{"compound": "a free-standing (100) film of 6 cation layers cut from polar orthorhombic (Pca21) ZrO2", "system": "polar axis c, 1×2 cell, bare, doped with 1 Ce for Zr per 51 Å² cell, dopants in the second cation layer", "method": "one-shot HSE06 on r2SCAN+rVV10 orbitals and geometries", "remark": "the same calculation in r2SCAN+rVV10 missed its lab check; the doped film is only metastable with the dopants in the middle", "segregation energy from the film's middle (negative if favorable) [eV per Ce]": -0.050}